Simulation summary

compound	case	functional	remark	result
dried amorphous SiO2, with strained, exposed Si and 1.4 free OH per nm²	band of the antisymmetric C-H stretch of CH3 bonded to Si (6 modes per cell) at the reacting site after the step O-H* + SiMe3(NMe2) → O-SiMe3* + HNMe2, 1.5 nm² cell	rev-vdW-DF2	such values missed their lab check in r2SCAN+rVV10; one small patch, and a learned potential made the glass; the product may have lower forms	harmonic wavenumber (intensity-weighted mean) 3014 cm-1
amorphous InGaZnO$_4$	Ga atom (bonded to 4 O; 2.75 Å from the defect) at an O vacancy (charge +2; the missing O was bonded to 2 In, 1 Ga and 1 Zn; nearest metals Zn at 2.5 Å, In at 2.5 Å, Ga at 2.7 Å, In at 2.8 Å and Zn at 3.1 Å)	HSE06 on r2SCAN geometries	such values missed their lab check; a learned potential made the glass	quadrupole coupling C_Q of ⁷¹Ga -15.7 MHz